Simulation summary

Ag3Zn (space group Pm-3m), (111) surface, 9.2 Å film by PBEsol -> surface energy 1.01 J/m2
B20 NiSi (space group P213), (001) surface, 11.2 Å film by r2SCAN -> work function Φ 4.78 eV; vs experiment: NiSi (Pnma): work function 4.7 eV
orthorhombic ordered Cd0.5Hg0.5S (110) surface (space group Pmn2_1, no. 31), film thickness 14.6 Å by revTPSS -> IP 5.73 eV
rhombohedral Cs4NaLiCo2F12 (space group R3m, no. 160) by PBEsol -> highest Γ-point phonon frequency of the simulation cell 496.9 cm^-1, largest on-site spin moment 2.974 μB
tetragonal FeNi2 (space group I4/mmm, no. 139) by EAM (force field) -> VRH shear modulus G 64.84 GPa, VRH-averaged elastic modulus E 170.5 GPa, C11 273.8 GPa, C12 51.75 GPa, C13 136.8 GPa, C33 181.2 GPa
trigonal Ga2AlSb3 (space group P3m1, no. 156) by SCAN (remark: doubtful: it includes the strain energy of another functional's geometry) -> heat of formation -0.17 eV/atom
rhombohedral InAlPAs (space group R3m, no. 160), with -1.5% equibiaxial strain parallel to (0001) in the ordered crystal's frame by PBEsol -> a-axis lattice constant 4.014 Å, c-axis length 20.27 Å
In3Al2GaS3Se3 (space group Cm) by PBE0@PBE -> calculated Eg 2.51 eV